DFT results

- LiC2HO2 (P-1), (010) surface, 4.7 Å film: N12 ionization potential 6.07 eV
- AgCu4Zn8 (C2/m), In_Zn (12-fold site), 1/16 substitution: GGA-PBEsol (remark: doubtful) substitution energy 0.49 eV
- InGa4AlSb6 (Cm), neutral Ga-on-Sb antisite (site 3 of 4), 36-atom cell, from the pure elements: r2SCAN+SOC (remark: doubtful: it includes the strain energy of another functional's geometry) formation energy 1.35 eV
- WNi2 (Immm): v2-sregTM density of states within about 0.2 eV of the Fermi level 0.589 states/eV per atom, mean Fermi velocity 4.210 10⁵ m/s
- Ta2Mo3S5Se5 (Cm), atomically thin sheet, 1 layer thick: r2SCAN+D3(BJ) (remark: doubtful) work function 5.66 eV
- ordered Sr0.25Ca0.75ZnO2 (Pm): r²SCAN energy of mixing from SrZnO2 and CaZnO2 in the Pnma structure 11.13 meV/atom
- ordered InTe0.5Se0.5 (P-3m1), atomically thin sheet, 2 layers thick: r2SCAN+D3(BJ) cleavage energy 0.25 J/m2
- In3GaSe2S2 (Pm): r2SCAN+rVV10 computed widest gap near the Fermi level 1.032 eV, computed gap between filled and empty levels 1.032 eV
- SrZn (Pnma), (001) face, thickness t = 12.4 Å: optB88-vdW (remark: doubtful: it includes the strain energy of another functional's geometry) surface energy 0.60 J/m2
- La2Cr2CSi2 (I4/mmm): PET-OMat-S (machine-learned potential) volume 19.1 Å³/atom
- CaPdCuGa (R3m), neutral Ca_Pd, cell size N_atoms = 32: HSE density of states within about 0.4 eV of the Fermi level 0.371 states/eV per atom
- Zr4Mn (I4/m): MACE-MPA-0 (machine-learned potential) (remark: without LO-TO splitting) highest zone-center phonon 152 cm-1